DFT results

According to ωB97X-D3(BJ), gaseous SiFClBr2⁻ (doublet, anion of: dibromochlorofluorosilane) has a zero-point energy EZP of 0.164 eV, a lowest harmonic frequency of 72 1/cm and a highest harmonic frequency of 824 1/cm.

According to ωB97X-D3(BJ), gaseous CrBr4⁻ (quartet, anion of: chromium tetrabromide) has a zero-point energy EZP of 0.094 eV, a lowest harmonic frequency of 43 1/cm and a highest harmonic frequency of 342 1/cm.

According to ωB97X-D3(BJ), gaseous PdH(acac)⁺ (doublet, rearranged, cation of: (acetylacetonato)hydridopalladium) has a zero-point energy EZP of 3.402 eV.

At the ωB97X-D3(BJ) level, gaseous Nb(OEt)3⁻ (doublet, anion of: triethoxoniobium) (remark: the ion is at best metastable) shows a zero-point energy EZP of 5.686 eV.